Computed values

crystal  symmetry  system  theory  remark  work function Φ [eV]
MgScNi  -  (001) film, about 8 Å thick (on the ordered crystal's own axes), with Zn for the outermost Mg  r2SCAN meta-GGA  -  3.58
LaRh4Ge2  P42/mnm  (001) surface, 9.7 Å film  DFT (PBEsol)  -  4.21
Ir2ZnAl (110)  Fm-3m  6.3 Å thick  HSE06 hybrid DFT  -  4.91
WMoIrAg  -  (001)-cut slab, roughly 10 angstroms thick, using the ordered phase's crystallographic axes, outermost molybdenum atoms replaced by niobium  HSE06 hybrid DFT  -  3.48
Pt3Ni2Au (110)  P4/mmm  5.8 Å thick  DFT (PBEsol)  -  5.50
Y2Sc2Ge2N (100)  I4/mmm  4.3 Å thick  r2SCAN meta-GGA  -  2.75
Ag3Sn  -  (0001)-cut slab, around 7 Å in thickness  PBEsol+D3  -  4.56
TiCu2Al  P63/mmc  (10-10) surface, 10.6 Å film  HSE06 hybrid DFT  -  3.70
IrRhIn2  Fm-3m  (110) surface, 11.3 Å film  r2SCAN meta-GGA  -  4.78
Ca2Pd2In3  -  (110)-cut slab, with a thickness of about 8 Å, orientation given in the ordered crystal's own axes  HSE06 hybrid DFT  -  3.16
ZrAuIn  P63mc  (11-20) surface, 11.4 Å film  HSE06 hybrid DFT  -  4.37
TiRuCoGe  F-43m  (110) surface, 8.4 Å film  r2SCAN meta-GGA  doubtful  4.33
RhPt3In (001)  Cmcm  3.9 Å thick  DFT (PBEsol)  -  5.14
Rh4NiIn5  P4/mmm  (110) surface, 6.6 Å film  r2SCAN meta-GGA  -  4.55
Sc2CoSi2  C2/m  (010) surface, 7.8 Å film  HSE06 hybrid DFT  -  4.18
Ta3WSe8  Cm  two-dimensional (2D) nanosheet, 2-layer slab  r2SCAN meta-GGA  -  5.49
HfPdZn4  P4/mmm  (101) surface, 11.5 Å film  r2SCAN meta-GGA  -  4.19
RhNiAl2 (110)  Fm-3m  4.1 Å thick  HSE03+SOC  -  4.81
MgAg3In3  -  (0001)-cut slab, roughly 11 angstroms thick, using the ordered phase's crystallographic axes, outermost indium atoms replaced by zinc  DFT (PBEsol)  -  4.21
Pt2AuAg8 (100)  C2/m  21.0 Å thick  HSE06 hybrid DFT  -  4.83
Ag3Cu (11-20)  P-6m2  4.2 Å thick  HSE06 hybrid DFT  doubtful  4.20
Mg2LaAs2  -  (10-11)-cut slab, roughly 10 angstroms thick, using the ordered phase's crystallographic axes, outermost arsenic atoms replaced by antimony  r2SCAN meta-GGA  -  4.65
YZrGe  -  (100)-cut slab, roughly 8 angstroms thick, using the ordered phase's crystallographic axes, outermost yttrium atoms replaced by lanthanum  r2SCAN meta-GGA  -  3.08
Ca6Mg2O  Fm-3m  (111) surface, 5.8 Å film  HISS  -  3.33